Computed values

FeIn₂ (Fmmm, no. 69) was studied in r2SCAN (remark: not the ground state), where its energy of formation equals 0.1 eV/atom.